InGaZnO₄ in the amorphous state, O atom (bonded to 1 In and 2 Ga; 3.22 Å from the defect) at an O vacancy holding one H (charge -1; as H on metal; the missing O was bonded to 2 In and 1 Ga; nearest metals In at 1.9 Å, In at 2.5 Å, Ga at 3.1 Å, Ga at 3.7 Å and Ga at 3.8 Å)
functional: r²SCAN
remark: such values missed their lab check; a learned potential made the glass; it may ionize in a larger cell; metals trap two of the electrons, and in HSE06 such forms are almost never as stable as charge +1
quadrupole coupling C_Q of ¹⁷O: 4.78 MHz
field-gradient asymmetry η: 0.41

reaction CH3O* → CH3* + O* on Si-terminated ZrSi2(021) (axes c < a < b)
functional: harmonic transition-state theory on r²SCAN+rVV10//rev-vdW-DF2
remark: the same calculation in rev-vdW-DF2 missed its lab check on barriers
log10 of the forward rate constant in s⁻¹ (200 °C): -5.0
log10 of the forward rate constant in s⁻¹ (300 °C): -1.8
log10 of the forward rate constant in s⁻¹ (400 °C): 0.5
log10 of the backward rate constant in s⁻¹ (300 °C, per site at unit coverages): -14.4

gaseous MoO2Cl(OiPr), name: chloro(isopropoxo)dioxomolybdenum
functional: binary-encounter-Bethe (BEB) theory on Hartree-Fock orbitals with an ωB97M-V threshold
remark: not checked against measurements; Hartree-Fock's electronic state may differ from DFT's
total electron-impact ionization cross section at 12 eV: 0.0745 Å²
total electron-impact ionization cross section at 15 eV: 0.820 Å²
total electron-impact ionization cross section at 20 eV: 4.15 Å²
total electron-impact ionization cross section at 30 eV: 9.85 Å²
total electron-impact ionization cross section at 50 eV: 15.3 Å²
total electron-impact ionization cross section at 70 eV: 17.0 Å²

cubic diamond (C), arsenic–vacancy pair (Vac_C–As_C), charge 0, spin 1/2, about C2h symmetry, nucleus: C with 4 C at 1.54 to 1.56 Å, 2.47 Å from the atom with the most spin, mean of 4 alike
functional: PBEsol on HSE06 geometries
isotropic ¹³C hyperfine coupling a: 4.84 MHz
axial ¹³C hyperfine coupling b (A∥ = a + 2b): 1.64 MHz
net spin on the atom (in its Voronoi cell): 0.011 electrons

V_O in amorphous Ga-Zn-O (Ga:Zn = 1:5 at. ratio), 150-atom sample no. 3
functional: DD-PBE0
remark: a learned potential made the glass; not checked against measurements
long-range migration barrier from the deepest site (charge +2): 1.69 eV

monoclinic (P21/c) Hf0.5Zr0.5O2 with Y on 6.25% of the cation sites and compensating vacancies on 1.56% of the O sites, clamped to the polar phase's (111) plane at +1% biaxial strain, in its own lowest orientation, one quasi-random Hf15Zr15Y2O63 cell
functional: HSE06 on r²SCAN+rVV10 geometries
remark: not checked against measurements; the monoclinic phase is strongly distorted
calculated band gap (counting any defect levels): 5.4 eV

TiO₂:Hf (rutile, 1 Hf_Ti in 8 f.u.), (001) film at -2% biaxial strain, space group C2/m
functional: r²SCAN+rVV10
remark: not checked against measurements
effective coordination number of Hf: 6
largest displacement of Hf from its ideal site: 0.00 Å
largest displacement of O from its ideal site: 0.11 Å

HCl on the siloxane-terminated α-quartz SiO₂(0001) surface, coverage 0.70 per nm², intact
functional: r²SCAN+rVV10
remark: not checked against measurements
adsorption energy (negative if bound): -0.21 eV

splitting of CHCCHC* into co-products CCHC* and CH* on the (111) face of iridium
functional: rev-vdW-DF2
remark: a much lower path may exist
C-C distance in the transition state (breaking bond): 2.36 Å
magnitude of the transition state's imaginary frequency (rigid slab): 211 cm-1
net Bader charge on the adsorbate in the transition state: -0.85 e
zero-point correction to the forward barrier: -0.06 eV

the reaction Al(CH3)2ClI* → Al(CH3)2I* + Cl* on Al-terminated Al3Ta(110)
functional: harmonic transition-state theory on RPBE//rev-vdW-DF2
remark: an earlier saddle may be higher
log10 of the forward rate constant in s⁻¹ (200 °C): 5.0
log10 of the forward rate constant in s⁻¹ (300 °C): 6.3
log10 of the forward rate constant in s⁻¹ (400 °C): 7.3
log10 of the backward rate constant in s⁻¹ (300 °C, per site at unit coverages): 7.0

gaseous InCl3(PH3), name: trichloro(phosphine)indium
functional: PBE0-D3(BJ)//ωB97X-D3(BJ)
remark: not checked against measurements
vertical ionization energy: 10.47 eV
vertical electron affinity: 0.52 eV
adiabatic electron affinity (the anion is in loosely held pieces): 1.85 eV
anion vertical detachment energy (the anion is in loosely held pieces): 3.55 eV

reaction Al(CH3CH(CH2)CH3)2(N(CH3)2)* → Al(CH3CH(CH2)CH3)2* + N(CH3)2* on Al-terminated γ-TiAl(110)
functional: r²SCAN+rVV10//rev-vdW-DF2
remark: the same calculation in rev-vdW-DF2 missed its lab check; the slab's lower magnetic state isn't used
activation barrier from the adsorbed reactant: 0.64 eV
energy of the transition state relative to the gas-phase reactant: -1.35 eV